Simulation summary

- HfO2 + 6.25 at.% Ca (cation basis), orthorhombic Pbca, antipolar, with 3.12% of O sites empty to balance the dopant charge, fully relaxed, single Hf30Ca2O62 SQS: r2SCAN+rVV10 mean Bader charge on Ca atoms 1.59 e, mean Bader charge on Hf atoms 2.72 e, mean Bader charge on O atoms -1.37 e
- O-deficient, Ca-doped monoclinic Hf0.5Zr0.5O2 (P21/c), 3.12% of cation sites holding Ca and 1.56% of O sites empty for charge neutrality, coherent with the (001) plane of the polar phase at 0% biaxial strain, in its own most stable orientation, one SQS supercell (Zr16Hf15CaO63): r2SCAN+rVV10 mean Bader charge on Ca atoms 1.57 e, mean Bader charge on Hf atoms 2.72 e, mean Bader charge on Zr atoms 2.68 e, mean Bader charge on O atoms -1.35 e
- charge-compensated Ca-doped tetragonal ZrO2 (P42/nmc) with Ca on 3.12% of cation sites and vacancies on 1.56% of O sites, coherent with the (111) plane of the polar phase at 0% biaxial strain, in its own most stable orientation, one SQS supercell (Zr31CaO63): r2SCAN+rVV10 mean Bader charge on Ca atoms 1.58 e, mean Bader charge on Zr atoms 2.69 e, mean Bader charge on O atoms -1.35 e
- monoclinic (P21/c) Hf0.5Zr0.5O2 with Ca on 6.25% of the cation sites and compensating vacancies on 3.12% of the O sites, clamped to the polar phase's (001) plane at -2% biaxial strain, in its own lowest orientation, one quasi-random Hf15Zr15Ca2O62 cell: r2SCAN+rVV10 mean Bader charge on Ca atoms 1.57 e, mean Bader charge on Hf atoms 2.71 e, mean Bader charge on Zr atoms 2.67 e, mean Bader charge on O atoms -1.35 e